Simulation summary

orthorhombic NbNiAs (space group Pnma); HSE06 + SOC; intrinsic conductivity normalised by the relaxation time τ at 300 K 80 ×10¹⁸ per Ω m s; intrinsic conductivity normalised by the relaxation time τ at 600 K 94 ×10¹⁸ per Ω m s; intrinsic conductivity normalised by the relaxation time τ at 900 K 110 ×10¹⁸ per Ω m s
trigonal RbCu3Se2 (space group P-3m1), 300 K; r2SCAN+rVV10; lattice contribution to the thermal conductivity parallel to a 1.5 W/(m K); lattice thermal conductivity along the b axis 1.5 W/(m K); lattice thermal conductivity κl in the c direction 1.1 W/(m K)
CuZn(OH)3Cl (space group P21/m); r2SCAN+rVV10; RMS atomic displacement (Cl, a axis, 298 K) 0.133 Å; b-axis RMS displacement of Cl at 298 K 0.135 Å; Cl c-axis RMS displacement at 298 K 0.109 Å
rhombohedral Mg2Cr3TiS8 (space group R-3m), 300 K; DFT (r2SCAN); percentage ratio of third-order to harmonic forces under classical thermal sampling 17; four-phonon share of heat-carrying phonon scattering in per cent 4; off-diagonal contribution to lattice thermal conductivity in percent 2
monoclinic Pb2Ti3O8 (space group C2/m), p-type conduction; r2SCAN + SOC; maximum S²σ/τ at 300 K 4.4 ×10¹⁰ W/(m K² s); maximum S²σ/τ at 600 K 12 ×10¹⁰ W/(m K² s); maximum S²σ/τ at 900 K 21 ×10¹⁰ W/(m K² s)
cubic BaCaAuBi (space group F-43m); r2SCAN+rVV10; frequency of the highest phonon mode 164 cm-1; highest LO phonon frequency at Γ 143 cm-1; arithmetic mean of the phonon frequencies 77 cm-1; Debye temperature from the mean lattice vibrational frequency 148 K; largest gap in the phonon spectrum 6 cm-1; energy of zero-point lattice vibrations 14.3 meV per atom
monoclinic Ba2MgB2S6 (space group C2/m), conduction-band electrons; r2SCAN + SOC; S (600 K, doping 1e+18 cm⁻³) -614 uV/K; S (600 K, doping 1e+19 cm⁻³) -416 uV/K; S (600 K, doping 1e+20 cm⁻³) -223 uV/K; S (600 K, doping 1e+21 cm⁻³) -63 uV/K
Ag2BeSiTe4 (space group I-4); r2SCAN + SOC; undoped Seebeck coefficient at 600 K in the density-of-states scattering model 112 uV/K; undoped Seebeck coefficient at 900 K in the density-of-states scattering model 46 uV/K
hexagonal LaMg3P3 (space group P6_3/mmc); DFT (r2SCAN); mean atomic volume 23.6 Å3/atom
cubic Mg6VO8 (space group Fm-3m); r2SCAN+U (remark: without LO-TO splitting); highest Γ-point phonon frequency 659 cm-1
MgCdSe2 (space group Cm); r2SCAN+rVV10 and r2SCAN; largest longitudinal component of the piezoelectric stress tensor in any direction 0.28 C m⁻²; piezoelectric coefficient d33 maximized over crystal orientation 6.0 pC/N; highest shear-mode piezoelectric charge coefficient 10.7 pC/N; absolute hydrostatic piezoelectric constant dh 0.1 pC/N; longitudinal g_max 82.6 mV m/N; highest electromechanical coupling constant K² (thickness mode) 1.3 %
BiInWO6 (space group P-31c), holes; HSE06 + SOC; S (900 K, doping 1e+18 cm⁻³) 560 uV/K; S (900 K, doping 1e+19 cm⁻³) 363 uV/K; S (900 K, doping 1e+20 cm⁻³) 184 uV/K; S (900 K, doping 1e+21 cm⁻³) 81 uV/K